[r²SCAN+rVV10] zircon-type holmium vanadate: effective mass of electrons = 1.21 m_e